Calculations on zinc-blende BP (space group #216) (-1.5% equibiaxial strain in (111)) with PBE0 yield a calculated bandgap energy of 2.58 eV. In experiments on unstrained BP (F-43m), the band gap is 2.0 eV (298 K).
With r²SCAN, we obtain for orthorhombic Pb2 Se1 Sn2 Te3 (space group #47) a calculated bandgap energy of 0.00 eV.
Calculations on trigonal Mn2 O5 Sb2 (space group #164) (at 4.5 GPa) with optB88-vdW yield a calculated bandgap energy of 0.00 eV.
With GW (G0W0 from PBE), we obtain for trigonal Pt1 S4 Sn1 (space group #164) (+2.25% equibiaxial strain in (0001)) a calculated bandgap energy of 0.86 eV.
Calculations on tetragonal Co1 Fe2 Zn1 (space group #123) (at the lattice parameters of Fe2CoAl) with PBE yield a calculated bandgap energy of 0.00 eV.
With PBEsol, we obtain for orthorhombic C1 N2 Te1 Zn6 (space group #31) (+3.6% equibiaxial strain in (100)) a calculated bandgap energy of 0.55 eV.
Calculations on InGa2AlO6 (space group Cm) (+1.6% biaxial strain in the (001) plane, other dimensions held) with PBEsol yield a calculated bandgap energy of 2.06 eV.
With PW91, we obtain for cubic Li3 P1 (space group #225) a calculated bandgap energy of 1.47 eV.
Calculations on monoclinic In1 N2 O1 Ta1 (space group #12) with GLLB-SC yield a calculated bandgap energy of 2.02 eV.
Calculations on SiO2 (space group P6222) with PBE+D3(BJ) yield a calculated bandgap energy of 5.65 eV. Experiment gives SiO2 (amorphous, fused silica) a band gap of 9.0 eV (298 K).
With AM05, we obtain for triclinic Ge1 Sc2 Se2 Te2 (space group #1) a calculated bandgap energy of 0.00 eV.
With HSE06, we obtain for a sheet of InSbTe3 (on the lattice of BiSbTe3) a calculated bandgap energy of 0.00 eV.
Calculations on monoclinic Ba1 Hg2 Se7 Si2 (space group #7) with HSE06@PBE yield a calculated bandgap energy of 1.89 eV.
With HSE06@PBE, we obtain for hexagonal Li1 N1 Sn1 (space group #186) a calculated bandgap energy of 1.36 eV.
Calculations on α-GeTe (space group #160) (at 4 GPa) with PBEsol yield a calculated bandgap energy of 0.25 eV. In the lab, GeTe (R3m) at ambient pressure shows an optical gap of 0.5 eV.
With WC, we obtain for orthorhombic PtSi (space group Pnma) (+1% uniaxial strain along [010]) a calculated bandgap energy of 0.00 eV. Measurements on unstrained PtSi (B31, Pnma) find a band gap of 0 eV (a metal, no gap).
Calculations on rhombohedral Al1 La2 O6 Sc1 (space group #148) (at the lattice parameters of La2LuAlO6) with HSE06 yield a calculated bandgap energy of 6.18 eV.
Calculations on WMo7N8 (space group P3m1) (+0.5% biaxial strain in the (0001) plane) with r²SCAN yield a calculated bandgap energy of 0.00 eV.
With r2SCAN+D3(BJ), we obtain for hexagonal Re1 Se2 Te2 W1 (space group #187) a calculated bandgap energy of 0.00 eV.
Calculations on SrCaF4 (space group P4/mmm) with LDA yield a calculated bandgap energy of 6.66 eV.
With LDA, we obtain for monoclinic Mo3 N4 Nb1 (space group #12) (+1% equibiaxial strain in (010)) a calculated bandgap energy of 0.00 eV.
With HSE06, we obtain for tetragonal In2 N1 P1 (space group #115) a calculated bandgap energy of 0.00 eV.
Calculations on trigonal Ga7 In1 P8 (space group #156) (+3% (0001) biaxial strain, out-of-plane dimension fixed) with HSE06@PBE yield a calculated bandgap energy of 1.40 eV.
Calculations on monoclinic Ga1 N3 Sc1 Y1 (space group #8) with revPBE yield a calculated bandgap energy of 0.86 eV.